DFT results

We ran r2SCAN+rVV10 on the (111) surface plane of Cs2N3I (I4/mmm) and found that its surface formation energy is 0.29 J/m².

When the (130) surface plane of ThSc8Ge2S8 (Cmcm) is calculated with r2SCAN, the surface formation energy is 0.74 J/m².

We ran PBEsol on the (110) surface of SrLaAlGeO6 (P4mm) and found that its surface formation energy is 1.46 J/m².

We ran r2SCAN on the (01-12) surface of CaSe (R-3m) and found that its surface formation energy is 0.62 J/m².

When the (100) surface plane of MnMg5CaO8 (Immm) is calculated with r2SCAN, the surface formation energy is 2.29 J/m².

We ran r2SCAN+rVV10 on the (010) surface plane of Os2As2TeSe (P21) (remark: may be polar) and found that its surface formation energy is 1.52 J/m².

When the (100) surface plane of Zr3O3N2 (C2/c) is calculated with r2SCAN, the surface formation energy is 1.12 J/m².

When the (110) surface plane of Pt4Si (Cmmm) is calculated with r2SCAN, the surface formation energy is 1.74 J/m².

When the (01-11) surface plane of BiLaCaO2F4 (P3m1) is calculated with r2SCAN, the surface formation energy is 0.53 J/m².

We ran r2SCAN on the (0001) surface of BaIr2O6 (P63/mcm) and found that its surface formation energy is 0.73 J/m².

We ran r2SCAN on the (013) surface plane of Al5Re3Sm4 (Amm2) and found that its surface formation energy is 1.59 J/m².

When the (113) surface of MgAl2Te4 (Aem2) is calculated with r2SCAN+rVV10 (remark: perhaps lowered by a distortion), the surface formation energy is 0.57 J/m².

When the (111) surface of MgRhSb (F-43m) is calculated with r2SCAN+rVV10, the surface formation energy is 1.16 J/m².

When the (314) surface of Ta3NbRe4 (I4/mmm) is calculated with r2SCAN, the surface formation energy is 3.60 J/m².

We ran r2SCAN+rVV10 on the (011) surface of GeF2 (P212121) and found that its surface formation energy is 0.22 J/m².

We ran r2SCAN on the (01-12) surface plane of Ti5Si (R32) and found that its surface formation energy is 2.17 J/m².

We ran r2SCAN on the (110) surface plane of Ni2WTa3N (Fd-3m) (no spin) and found that its surface formation energy is 3.20 J/m².

When the (110) surface plane of Al3AgSc (Cmmm) is calculated with r2SCAN, the surface formation energy is 1.24 J/m².

We ran r2SCAN on the (011) surface of ZrFeCo (Imma) and found that its surface formation energy is 2.40 J/m².

We ran r2SCAN on the (001) surface plane of Ca2LiICl4 (P-1) and found that its surface formation energy is 0.04 J/m².

When the (310) surface plane of AlMo2B2 (P4/mbm) is calculated with r2SCAN, the surface formation energy is 2.82 J/m².

When the (110) surface plane of Pb3Ca (Pm-3m) is calculated with r2SCAN, the surface formation energy is 0.53 J/m².

When the (10-11) surface plane of Bi9Au9Ba8 (P63mc) is calculated with r2SCAN (remark: perhaps lowered by a distortion), the surface formation energy is 0.50 J/m².

We ran LDA on the (110) surface plane of Ga2Ta6Ge9As (C2) and found that its surface formation energy is 1.84 J/m².